Computed values

| formula | symmetry | case | theory | remark | step energy per repeat unit along the edge [meV] | formation energy per unit length of step edge [meV/Å] |
|---|---|---|---|---|---|---|
| Rh | No. 225 | step along [1-12] on the (110) surface, no reconstruction, monolayer-high, from the (13 11 1̄) vicinal surface with 13.1 Å wide terraces | r²SCAN+rVV10 on rescaled PBEsol geometries | this method missed its lab check; not converged with the slab's thickness or the k-mesh; run without spin, though a magnetic state lies lower | 295 | 63.5 |